Calculated properties

| formula | method | remark | ΔE for moving the solute from its most stable bulk Ir site to the segregation site (negative = downhill) [eV] |
|---|---|---|---|
| Zn diffusion within the Σ5 symmetric tilt grain boundary with (210) boundary plane and [001] tilt axis in fcc Ir | RPBE | the same calculation in r2SCAN missed its lab check | -0.31 |